formula, theory, remark, result
a-B33C42H25 (mass density 2.004 g cm⁻³), r²SCAN+rVV10, a learned potential made the glass, specific heat capacity in the harmonic approximation at 500 K 1.70 J/(g K); specific heat capacity in the harmonic approximation at 600 K 1.91 J/(g K)
amorphous W65Al19Ni16 alloy, r2SCAN meta-GGA, a learned potential made the glass; some cells are partly ordered, specific heat capacity in the harmonic approximation at 500 K 0.181 J/(g K); specific heat capacity in the harmonic approximation at 600 K 0.183 J/(g K)
a-Se66Ge22S7Te5, r²SCAN+rVV10, a learned potential made the glass, specific heat capacity in the harmonic approximation at 500 K 0.318 J/(g K); specific heat capacity in the harmonic approximation at 600 K 0.320 J/(g K)
a-ZnO-In2O3-SnO2 (molar ratio 74.3:14.3:11.4), r²SCAN+rVV10, a learned potential made the glass, specific heat capacity in the harmonic approximation at 500 K 0.495 J/(g K); specific heat capacity in the harmonic approximation at 600 K 0.508 J/(g K)
"a-Y2O3–ZrO2–HfO2 (32.5 mol% Y2O3, 39.7 mol% ZrO2, 27.8 mol% HfO2)", r²SCAN+rVV10, a learned potential made the glass, specific heat capacity in the harmonic approximation at 500 K 0.457 J/(g K); specific heat capacity in the harmonic approximation at 600 K 0.470 J/(g K)
amorphous Si57H43 at 1.706 g/cm³, r²SCAN+rVV10, a learned potential made the glass, specific heat capacity in the harmonic approximation at 500 K 1.15 J/(g K); specific heat capacity in the harmonic approximation at 600 K 1.21 J/(g K)
amorphous Ge23Sb20S38Te19, r²SCAN+rVV10, a learned potential made the glass, specific heat capacity in the harmonic approximation at 100 K 0.212 J/(g K); specific heat capacity in the harmonic approximation at 150 K 0.256 J/(g K); specific heat capacity in the harmonic approximation at 200 K 0.279 J/(g K); specific heat capacity in the harmonic approximation at 250 K 0.293 J/(g K); specific heat capacity in the harmonic approximation at 300 K 0.301 J/(g K); specific heat capacity in the harmonic approximation at 400 K 0.309 J/(g K)
"a-B2O3–MgO–SiO2–CaO (34.2 mol% B2O3, 34.9 mol% MgO, 17.4 mol% SiO2, 13.4 mol% CaO)", r²SCAN+rVV10, a learned potential made the glass, specific heat capacity in the harmonic approximation at 500 K 1.10 J/(g K); specific heat capacity in the harmonic approximation at 600 K 1.18 J/(g K)
"a-La2O3–ZrO2–HfO2 (33.3 mol% La2O3, 53.3 mol% ZrO2, 13.3 mol% HfO2)", r²SCAN+rVV10, a learned potential made the glass, specific heat capacity in the harmonic approximation at 500 K 0.415 J/(g K); specific heat capacity in the harmonic approximation at 600 K 0.425 J/(g K)
a-Se53Ge28Ga19, r²SCAN+rVV10, a learned potential made the glass, specific heat capacity in the harmonic approximation at 100 K 0.228 J/(g K); specific heat capacity in the harmonic approximation at 150 K 0.274 J/(g K); specific heat capacity in the harmonic approximation at 200 K 0.296 J/(g K); specific heat capacity in the harmonic approximation at 250 K 0.308 J/(g K); specific heat capacity in the harmonic approximation at 300 K 0.314 J/(g K); specific heat capacity in the harmonic approximation at 400 K 0.321 J/(g K)
"a-SiO2–P2O5–Al2O3 (81.7 mol% SiO2, 12.4 mol% P2O5, 5.9 mol% Al2O3)", r²SCAN+rVV10, a learned potential made the glass, specific heat capacity in the harmonic approximation at 500 K 0.967 J/(g K); specific heat capacity in the harmonic approximation at 600 K 1.03 J/(g K)
amorphous In61Si20Mg19 oxide, r²SCAN+rVV10, a learned potential made the glass, specific heat capacity in the harmonic approximation at 100 K 0.186 J/(g K); specific heat capacity in the harmonic approximation at 150 K 0.277 J/(g K); specific heat capacity in the harmonic approximation at 200 K 0.349 J/(g K); specific heat capacity in the harmonic approximation at 250 K 0.402 J/(g K); specific heat capacity in the harmonic approximation at 300 K 0.442 J/(g K); specific heat capacity in the harmonic approximation at 400 K 0.496 J/(g K)
a-TiO2-Al2O3 (molar ratio 88.3:11.7), r²SCAN+rVV10, a learned potential made the glass, specific heat capacity in the harmonic approximation at 500 K 0.849 J/(g K); specific heat capacity in the harmonic approximation at 600 K 0.884 J/(g K)
amorphous As19Se37S31Te13, r²SCAN+rVV10, a learned potential made the glass, specific heat capacity in the harmonic approximation at 500 K 0.347 J/(g K); specific heat capacity in the harmonic approximation at 600 K 0.350 J/(g K)
amorphous Ta71Bi29 oxide, r²SCAN+rVV10, a learned potential made the glass, specific heat capacity in the harmonic approximation at 100 K 0.126 J/(g K); specific heat capacity in the harmonic approximation at 150 K 0.179 J/(g K); specific heat capacity in the harmonic approximation at 200 K 0.219 J/(g K); specific heat capacity in the harmonic approximation at 250 K 0.249 J/(g K); specific heat capacity in the harmonic approximation at 300 K 0.271 J/(g K); specific heat capacity in the harmonic approximation at 400 K 0.301 J/(g K)
a-Se68In17Ge15, r²SCAN+rVV10, a learned potential made the glass, specific heat capacity in the harmonic approximation at 100 K 0.209 J/(g K); specific heat capacity in the harmonic approximation at 150 K 0.248 J/(g K); specific heat capacity in the harmonic approximation at 200 K 0.266 J/(g K); specific heat capacity in the harmonic approximation at 250 K 0.276 J/(g K); specific heat capacity in the harmonic approximation at 300 K 0.282 J/(g K); specific heat capacity in the harmonic approximation at 400 K 0.288 J/(g K)
"a-In2O3–Ga2O3–ZnO–SnO2 (41.1 mol% In2O3, 14 mol% Ga2O3, 23.3 mol% ZnO, 21.7 mol% SnO2)", r²SCAN+rVV10, a learned potential made the glass, specific heat capacity in the harmonic approximation at 100 K 0.175 J/(g K); specific heat capacity in the harmonic approximation at 150 K 0.255 J/(g K); specific heat capacity in the harmonic approximation at 200 K 0.316 J/(g K); specific heat capacity in the harmonic approximation at 250 K 0.361 J/(g K); specific heat capacity in the harmonic approximation at 300 K 0.393 J/(g K); specific heat capacity in the harmonic approximation at 400 K 0.433 J/(g K)
a-B78H12Si10 (mass density 2.146 g cm⁻³), r²SCAN+rVV10, a learned potential made the glass, specific heat capacity in the harmonic approximation at 500 K 1.59 J/(g K); specific heat capacity in the harmonic approximation at 600 K 1.73 J/(g K)
amorphous Fe68Co22B10, r2SCAN meta-GGA, a learned potential made the glass; some cells are partly ordered, specific heat capacity in the harmonic approximation at 100 K 0.238 J/(g K); specific heat capacity in the harmonic approximation at 150 K 0.329 J/(g K); specific heat capacity in the harmonic approximation at 200 K 0.380 J/(g K); specific heat capacity in the harmonic approximation at 250 K 0.409 J/(g K); specific heat capacity in the harmonic approximation at 300 K 0.428 J/(g K); specific heat capacity in the harmonic approximation at 400 K 0.448 J/(g K)
"a-SiO2–P2O5–Al2O3 (74.2 mol% SiO2, 17 mol% P2O5, 8.8 mol% Al2O3)", r²SCAN+rVV10, a learned potential made the glass, specific heat capacity in the harmonic approximation at 500 K 0.966 J/(g K); specific heat capacity in the harmonic approximation at 600 K 1.03 J/(g K)
amorphous Ge25As14Se55Te6, r²SCAN+rVV10, a learned potential made the glass, specific heat capacity in the harmonic approximation at 100 K 0.214 J/(g K); specific heat capacity in the harmonic approximation at 150 K 0.257 J/(g K); specific heat capacity in the harmonic approximation at 200 K 0.278 J/(g K); specific heat capacity in the harmonic approximation at 250 K 0.289 J/(g K); specific heat capacity in the harmonic approximation at 300 K 0.296 J/(g K); specific heat capacity in the harmonic approximation at 400 K 0.303 J/(g K)
amorphous Co70B24Fe6 alloy, r2SCAN meta-GGA, a learned potential made the glass, specific heat capacity in the harmonic approximation at 100 K 0.225 J/(g K); specific heat capacity in the harmonic approximation at 150 K 0.323 J/(g K); specific heat capacity in the harmonic approximation at 200 K 0.384 J/(g K); specific heat capacity in the harmonic approximation at 250 K 0.423 J/(g K); specific heat capacity in the harmonic approximation at 300 K 0.449 J/(g K); specific heat capacity in the harmonic approximation at 400 K 0.479 J/(g K)
amorphous Hf50Si45Ta5 oxide, r²SCAN+rVV10, a learned potential made the glass, specific heat capacity in the harmonic approximation at 100 K 0.145 J/(g K); specific heat capacity in the harmonic approximation at 150 K 0.217 J/(g K); specific heat capacity in the harmonic approximation at 200 K 0.275 J/(g K); specific heat capacity in the harmonic approximation at 250 K 0.322 J/(g K); specific heat capacity in the harmonic approximation at 300 K 0.358 J/(g K); specific heat capacity in the harmonic approximation at 400 K 0.410 J/(g K)
a-Al0.8Sc0.2O0.83N0.45, r²SCAN+rVV10, a learned potential made the glass, specific heat capacity in the harmonic approximation at 500 K 0.952 J/(g K); specific heat capacity in the harmonic approximation at 600 K 1.00 J/(g K)